With HISS, we obtain for Ge_2O≡Ge dangling bond near the Ge(001)/Al₂O₃ interface (0.3 Å into the Ge from interface 2, the lower (001) face of Ge against Al2O3, total charge 0, reaction: Ge• + NH3 → Ge-NH2 + H) (remark: one path at one site in one model; the bonds that change differ from those named; the released atom ends up bonded, not free; not checked against measurements) a relative energy of the final state (zero: separated neutral dangling bond and NH₃ gas molecule) of 0.64 eV.